Computed values

Task: estimate the rVV10 result for In2SnF4 (I4/mmm).
Answer: electron band mass 0.32 m_e

Task: estimate the LDA result for InGeCrF₆ (P3).
Answer: electron band mass 1.51 m_e

Task: estimate the HSE06 result for BeCdGeSO₃ (P1).
Answer: electron band mass 0.30 m_e

Q: What does r2SCAN give for MgSc2SiO6 (R-3)?
A: The electron band mass is 1.87 m_e.